First-principles data

Formula; Symmetry; System; measured; Theory; Remark; Result
NbMoPt₆; P4/mmm; -; -; MVS; -; net magnetic moment 0.40 μB/atom
HfSe₃; Cmcm; -0.5% biaxial strain in the (010) plane; unstrained HfSe3 (ZrSe3 type, P21/m): optical gap 1.02 eV (diffuse reflectance spectroscopy); r2SCAN+D3(BJ); -; theoretical band gap 0.32 eV
Fe2CoPt8; C2/m; -; -; EAM (force field); -; "shear modulus (Hill average) 71.72 GPa; Young's modulus (Hill average) 197.2 GPa; Poisson's ratio (Hill average) 0.375; longitudinal speed of sound in a polycrystal 4.354 km/s; transverse speed of sound in a polycrystal 1.947 km/s; elastic Debye temperature 272.6 K"
GeBr₄; C2/c; at 8 GPa; -; rVV10; -; theoretical band gap 1.83 eV
Ba₃FeTa₂O₉; P3̄m1; +3% biaxial strain in the (0001) plane, other dimensions held; -; DFT-PBEsol; -; "density of states within about 0.4 eV of the Fermi level 0.219 states/eV per atom; spin polarisation near the Fermi level -99.98 %; largest spin moment on one atom 3.580 μB; energy relative to the unstrained cell 25.63 meV/atom; mean in-plane stress, positive in tension 9.386 GPa"
HfSnSe₂Te₂; Pm; -3% biaxial strain in the (001) plane; -; r2SCAN+D3(BJ); -; "density of states within about 0.4 eV of the Fermi level 0.238 states/eV per atom; energy relative to the unstrained cell 18.80 meV/atom; mean in-plane stress, positive in tension -3.571 GPa"
HfZrVS₆; P3m1; -; -; rev-vdW-DF2; -; "lattice constant a 3.526 Å; lattice constant c 17.13 Å; density 4.619 g/cm³; mean distance to the nearest neighbour 2.496 Å; longest distance from S to its first shell of neighbours 2.541 Å"
palmierite-type Sr₃V₂O₈; -; +3% biaxial strain in the (0001) plane; -; DFT-HSE06; doubtful; hole mass (harmonic mean over directions) 2.425 m_e